Calculated properties

When a neutral Sc vacancy (8-fold site) in Sc4AgZnGa2 (R-3m) (32-atom cell) is calculated with HSE06, the near-Fermi-level density of states (DOS, window half-width ≈ 0.4 eV) is 0.494 states/eV per atom.
We ran r2SCAN on the (100) facet of Cd₅STe₄ (I4̄m2, No. 119) (9.0 Å film) and found that its electron affinity is 3.9 eV.
When the point defect Sn_Ga (site 2 of 3) in Ga₂ZnSc₃ (P3̄m1, No. 164) (1 in 12) is calculated with LDA (remark: doubtful: it includes the strain energy of another functional's geometry), the energy of substitution is 0.1 eV.
When Co₇ZnPt (Imm2, No. 44) is calculated with PET-OMat-S (machine-learned potential), the shear modulus (VRH average) is 79.95 GPa, the VRH-averaged elastic modulus E is 207.4 GPa, the highest phonon frequency at q = 0 for the cell used in the calculation is 258.6 cm-1, the mixing enthalpy with respect to I4/mmm PtZn₈ and I4/mmm PtCo₈ is 5.408 meV/atom, the Poisson's ratio νH in the Hill approximation is 0.297 and the polycrystalline P-wave velocity is 5.128 km/s.